Simulation summary

We ran DD-PBE0 on HSE06 geometries on a W substitutional on Ga (W_Ga) in wurtzite GaN (charge +2, spin 1/2, about Cs symmetry, nucleus: Ga with 4 N at 1.92 to 2.01 Å, 3.23 Å from the atom with the most spin) and found that its CQ(⁶⁹Ga) is 24.7 MHz and its spin-up minus spin-down electron count in the atom's Voronoi cell is 0.015 electrons.